First-principles data

crystal & space group & method & result \\
\hline
Rb3Na3MgBr8 & R-3m & r²SCAN+SOC & valence spin splitting 0.00 meV; valence spin splitting coefficient α 0.00 eV Å; conduction spin splitting 0.00 meV; conduction spin splitting coefficient α 0.00 eV Å \\
C$_{5}$H$_{5}$BrClN & Pca2$_{1}$, #29 & r²SCAN+SOC & valence spin splitting 0.00 meV; conduction spin splitting 0.00 meV \\
FrMgP & P4/nmm, #129 & r²SCAN+SOC & valence spin splitting 0.00 meV; valence spin splitting coefficient α 0.00 eV Å; conduction spin splitting 0.00 meV; conduction spin splitting coefficient α 0.00 eV Å \\
Rb2ThMo3O12 & C2/c & r²SCAN+SOC & valence spin splitting 0.00 meV; valence spin splitting coefficient α 0.00 eV Å; conduction spin splitting 0.00 meV; conduction spin splitting coefficient α 0.00 eV Å \\